First-principles data

Within DFT-r2SCAN, ordered Cu2Sb0.25As0.75 (space group Amm2) (+1% equibiaxial strain in (010)) is found to have a density of states within about 0.4 eV of the Fermi level of 0.305 states/eV per atom, an energy relative to the unstrained cell of 1.500 meV/atom and a mean in-plane stress, positive in tension of 1.678 GPa.
Sn1 Te4 Ti1 (space group P-3m1) was studied in rev-vdW-DF2, where its volume equals 29.5 Å³/atom.
I2 Mo1 P2 W1 (space group P-6m2) (at 4 GPa) was studied in PBE+D3(BJ), where its volume equals 18.6 Å³/atom.
Within DFT-PBE, ordered Si0.5Ge2.5P4 (space group Pm) is found to have a mean distance from the P site to its 3 nearest neighbours of 2.357 Å.
1T-HfS2 (space group P-3m1) was studied in DFT (LDA), where its volume equals 20.7 Å³/atom.
As1 In1 Ni6 (space group P4/mmm) (+1.2% equibiaxial strain in (100)) was studied in DFT-PBEsol, where its computed band gap equals 0.00 eV.
Within PBEsol0, β-Y2Si2O7 (space group C2/m) (+2.25% shear strain between [010] and [100]) is found to have a computed band gap of 7.14 eV.
Within DFT-PBE, B2 TaMo is found to have a formation energy of -0.19 eV/atom.
Ag6 Mo1 O8 Si1 (space group R3) (+2.25% biaxial strain in (10-10), no Poisson relaxation) was studied in PET-OMat-S (machine-learned potential), where its energy relative to the unstrained cell equals 5.620 meV/atom and its mean in-plane stress, positive in tension equals 2.359 GPa.
Within DFT (LDA), Ga1 Ge2 Si1 (space group P2) is found to have a volume of 17.0 Å³/atom.
PbSb2O6 (space group P-31m) was studied in DFT-PBE, where its mean electron effective mass equals 0.41 m_e.
Within DFT-r2SCAN, Ga5 In1 N6 (space group Cm) (uniaxially strained by +2% along [001]) is found to have a computed smallest direct gap of 1.437 eV.
Within r2SCAN+rVV10, Na2TaNbO6 (space group C2) is found to have a computed band gap of 4.32 eV.
ordered GeS0.75Se1.25 (space group C2) (+2% equibiaxial strain in (001)) was studied in DFT-PBE, where its hole mass (harmonic mean over directions) equals 1.739 m_e, its energy relative to the unstrained cell equals 2.797 meV/atom and its mean in-plane stress, positive in tension equals 0.779 GPa.
Within rSCAN, Cd8SSe4Te3 (space group P3m1) (+1% biaxial strain in the (0001) plane) is found to have a computed smallest direct gap of 0.429 eV.
Within DFT-PBEsol, TiMn2 Laves phase (uniaxially strained by +1.5% along [1-100]) is found to have a lattice constant a of 4.718 Å, a lattice constant c of 7.690 Å, a density of 7.153 g/cm³, a mean distance to the nearest neighbour of 2.433 Å, a shortest distance from Ti to its first shell of neighbours of 2.729 Å and a longest distance from Ti to its first shell of neighbours of 2.891 Å. When unstrained TiMn2 (C14, P63/mmc) is measured, a = 4.825, c = 7.917 Å.
Al1 Ga1 S3 (space group R32) was studied in MACE-MPA-0 (machine-learned potential), where its lowest optical phonon at the zone centre (negative if imaginary) equals 75.61 cm⁻¹.
Mo1 O12 Re3 (space group P4/mmm) was studied in DFT-PBEsol, where its density of states within about 0.4 eV of the Fermi level equals 0.190 states/eV per atom.
Al2 Ga3 In1 N6 (space group Cm) was studied in DFT-r2SCAN, where its computed smallest direct gap equals 2.083 eV.
Within rev-vdW-DF2, S3 Se4 Sn4 Te1 (space group P3m1) (uniaxially strained by -1.5% along [0001]) is found to have a volume of 25.4 Å³/atom.
Nb3VN4 (space group Pm-3m) was studied in revPBE, where its density of states within about 0.2 eV of the Fermi level equals 0.555 states/eV per atom and its largest spin moment on one atom equals 1.334 μB.
AgCo (space group P3m1) was studied in DFT-PBEsol, where its volume equals 13.7 Å³/atom.
Br1 Cs2 P1 Pb1 (space group Cmmm) was studied in DFT-PBE, where its volume equals 45.4 Å³/atom.
In2Ga3Sb5 (space group I-4m2) (+0.8% biaxial strain in the (001) plane) was studied in vdW-DF-cx, where its mean in-plane stress, positive in tension equals 0.488 GPa.